α-cristobalite SiO2(101) surface with 4.9 single silanol groups per nm², band of the O-H stretch of OH bonded to Si (the lower in wavenumber of 2 such; one mode per cell) at the reacting site after the step O-SiMe3* + Si2Cl6 → O-Si(SiCl3)Cl2* + SiMe3Cl (earlier: SiMe3(NMe2) binds at O-H and loses NMe2 as HNMe2; SiCl3 = trichlorosilyl), cell covering 1.6 square nanometres | rev-vdW-DF2 (remark: the product may have lower forms) | average bond length for the stretching mode: 0.975 Å